DFT results

Calculations on the gas-phase dissociation Me2NNH2 → (CH3)2NNH + H (parent molecule: 1,1-dimethylhydrazine) with CCSD(T)//ωB97X-D3(BJ) (remark: not checked against measurements) yield a bond dissociation energy at 0 K of 3.42 eV.

With ωB97M-V//ωB97X-D3(BJ), we obtain for the removal of CH3 from gaseous CH3CF2CH3 to leave CH3CF2 (parent molecule: 2,2-difluoropropane) (remark: not checked against measurements) a bond dissociation energy at 0 K of 4.10 eV.

With PBE0-D3(BJ)//ωB97X-D3(BJ), we obtain for the gas-phase dissociation BCl3(PH3) → BCl2(PH3) + Cl (remark: not checked against measurements) a bond dissociation energy at 0 K of 4.32 eV.

With r²SCAN-D4//ωB97X-D3(BJ), we obtain for the gas-phase atomization of NiI to Ni + I (remark: not checked against measurements; includes a large, rough spin-orbit shift; an electronic state is unsure) a bond dissociation energy at 0 K of 2.81 eV.

Calculations on the gas-phase dissociation OsBr2 → OsBr + Br with PBE0-D3(BJ)//ωB97X-D3(BJ) (remark: not checked against measurements; includes a large, rough spin-orbit shift) yield a bond dissociation energy at 0 K of 3.58 eV.

With B2GP-PLYP-D3(BJ)//ωB97X-D3(BJ), we obtain for the gas-phase dissociation SiI(OMe) → SiI + OCH3 (remark: not checked against measurements) a bond dissociation energy at 0 K of 4.66 eV.

With PBE0-D3(BJ)//ωB97X-D3(BJ), we obtain for the gas-phase dissociation Sn(O)Me2 → SnMe2 + O (remark: not checked against measurements) a bond dissociation energy at 0 K of 3.55 eV.

Calculations on the removal of one fluorine atom from an isolated Ta(SiH3)F4 molecule to leave Ta(SiH3)F3 with PBE0-D3(BJ)//ωB97X-D3(BJ) (remark: not checked against measurements) yield a bond dissociation energy at 0 K of 5.86 eV.

With ωB97M-V//ωB97X-D3(BJ), we obtain for the removal of one bromine atom from an isolated InBr2I molecule to leave InBrI (remark: not checked against measurements) a bond dissociation energy at 0 K of 3.08 eV.

With CCSD(T)//ωB97X-D3(BJ), we obtain for the gas-phase dissociation BH(OtBu) → B(OtBu) + H (remark: not checked against measurements) a bond dissociation energy at 0 K of 2.24 eV.

Calculations on the gas-phase dissociation EtOH → CH2OH + CH3 (parent molecule: ethanol) with ωB97M-V//ωB97X-D3(BJ) (remark: not checked against measurements) yield a bond dissociation energy at 0 K of 3.68 eV.

Calculations on the removal of one chlorine atom from an isolated InCl3(CO) molecule to leave InCl2(CO) with CCSD(T)//ωB97X-D3(BJ) (remark: not checked against measurements) yield a bond dissociation energy at 0 K of 3.85 eV.